With r2SCAN, we obtain for Pa3Al [No. 139] a bulk elastic modulus of 99 GPa.